DFT results

near-interface P_Si defect on a Si DB site (three N neighbors) in the SiO2/Si3N4 stack, distance from interface 1 into the amorphous Si3N4: 2.0 Å by TASK (remark: one site in one model; shallow levels aren't counted) -> only stable charge state within the gap of amorphous Si3N4 0.00 e